{"formula": "YAl3N4", "sg": "P63mc", "xc": "r2SCAN", "ε_∞ (r2SCAN)": 4.90}
{"formula": "Cs2Te2S", "sg": "#4", "xc": "r2SCAN", "ε_∞ (r2SCAN)": 5.64}
{"formula": "ZnAl2SiN4", "sg": "#121", "xc": "r2SCAN", "ε_∞ (r2SCAN)": 4.56}
{"formula": "KBaBiTeO6", "sg": "#146", "xc": "r2SCAN", "ε_∞ (r2SCAN)": 4.79}
{"formula": "MgCd4Ge2Te4Se3", "sg": "#156", "xc": "r2SCAN", "ε_∞ (r2SCAN)": 11.04}
{"formula": "InAlTe2IBr", "sg": "#156", "xc": "r2SCAN", "ε_∞ (r2SCAN)": 5.44}
{"formula": "Cd2GeSiP4", "sg": "#82", "xc": "r2SCAN", "ε_∞ (r2SCAN)": 10.20}
{"formula": "barium mercury telluride BaHg2Te3", "sg": "#189", "xc": "r2SCAN", "ε_∞ (r2SCAN)": 7.01}